Computed values

crystal	case	theory	remark	result
bare NiAl(110)	surface Al atom (bonded to 6 Ni and 2 Al, and to 2 F of the adsorbate; 0.3 Å above the adsorbate-free surface's top heavy atom) beside reacted F2 (split into 2 × F (on Al)), coverage 1.08 per nm²	PBEsol ΔSCF on r²SCAN+rVV10 geometries	its lab check passed, but had no case like this; other products may be lower	core-level Al 2p3/2 binding-energy shift (relative to the substrate's own line) 1.10 eV
hydroxylated α-Al2O3(0001), with 15.3 bridging OH per nm²	Al atom (in C3H9Al, which has no bond to the surface; bonded to 3 C) of the adsorbed product of the step O-SiMe3* + Al2Me6 → O-Al2Me5* + SiMe4 (earlier: SiMe3(NMe2) binds at O-H and loses NMe2 as HNMe2), coverage 0.73 per nm²	PBEsol ΔSCF on r²SCAN+rVV10 geometries	not checked against measurements; the product may have lower forms	core-level Al 2p3/2 binding-energy shift (relative to Al bonded to 4 C in gaseous Al2Me6) -1.68 eV
pristine AlN (10-10) facet	surface Al atom (bonded to 3 N, and to F of the adsorbate; 0.1 Å above the adsorbate-free surface's top heavy atom; Al-N 1.88 to 1.95 Å, Al-adsorbate F 1.66 Å; one of 2 alike) beside reacted WF6 (split into F4W (on Al and N) and 2 × F (on Al)), adsorbate coverage of 1.08 per nm²	r²SCAN ΔSCF on r²SCAN+rVV10 geometries	its lab check passed, but had no case like this; other products may be lower	core-level Al 2p3/2 binding-energy shift (relative to the substrate's own line) 0.60 eV; initial-state part of the Al 2p3/2 shift (relative to the substrate's own line) 0.13 eV; final-state (screening) part of the Al 2p3/2 shift (relative to the substrate's own line) 0.47 eV
pristine RuAl (110) facet	surface Al atom (bonded to 6 Ru and 2 Al, and to F of the adsorbate; 0.1 Å above the adsorbate-free surface's top heavy atom; one of 2 alike) beside reacted XeF2 (split into Xe (on Ru), F (on Al) and F (on Al and Ru)), adsorbate coverage of 1.00 per nm²	r²SCAN ΔSCF on r²SCAN+rVV10 geometries	its lab check passed, but had no case like this; other products may be lower	core-level Al 2p3/2 binding-energy shift (relative to the substrate's own line) 0.65 eV; initial-state part of the Al 2p3/2 shift (relative to the substrate's own line) 0.61 eV; final-state (screening) part of the Al 2p3/2 shift (relative to the substrate's own line) 0.04 eV